Calculated properties

compound, symmetry, method, remark, "E_mix (ref. Mg2HgZnS4 and Mg2HgZnTe4, both I-42m) [meV per atom]"
ZnHgMg2TeS3, "Cm, monoclinic", r2SCAN+rVV10, doubtful: it includes the strain energy of another functional's geometry, 26.62